First-principles data

Cd5SSeTe3 (space group Cm), +4.5% biaxial strain in the (001) plane, other dimensions held by HSE -> theoretical band gap 1.08 eV
C1 Ti1 (space group P6_3/mmc), at a pressure of 8 GPa by rMS-RPBEl -> theoretical band gap 0.00 eV
Co1 Fe2 Pd1 (space group Cmmm) by GGA-PBEsol -> theoretical band gap 0.00 eV
C6 Si2 Ta3 Ti1 (space group P3m1) by MS-PBEl -> volume 12.8 Å³/atom